First-principles data

| crystal | space group | case | method | result |
|---|---|---|---|---|
| SiSn | P63mc | -1.5% biaxial strain in the (0001) plane | LDA | lowest zone-center optical phonon frequency (negative if imaginary) 37.17 cm⁻¹ |
| Co2GaGe | Fm-3m | +4.5% equibiaxial strain in (001), other strain components zero | TM | D(E) averaged from about 0.2 eV below to about 0.2 eV above EF 0.389 states/eV per atom; mean carrier speed at the Fermi energy 5.129 10⁵ m/s; spin polarization around the Fermi energy 20.03 %; highest spin magnetic moment among all atomic sites 0.763 μ_B; energy relative to the unstrained structure 59.44 meV atom⁻¹; average in-plane stress (σxx + σyy)/2 (tensile > 0) 16.04 GPa |